With SG4, we obtain for ScTaN2O (Ima2) a hole mass (harmonic mean over directions) of 0.388 m_e.
Calculations on HfTeH2 (I4mm, No. 107) with WC yield a hole mass (harmonic mean over directions) of 0.757 m_e.
Calculations on TaScCa2O6 (I4/m, No. 87) with BEEF-vdW (remark: doubtful) yield a hole mass (harmonic mean over directions) of 0.850 m_e.
With PBEsol, we obtain for VBaAsO6 (P312, No. 149) a hole mass (harmonic mean over directions) of 1.945 m_e, a shear modulus (Hill average) of 41.15 GPa, a Young's modulus (Hill average) of 109.5 GPa, an elastic constant C11 of 220.1 GPa and an elastic constant C12 of 116.5 GPa.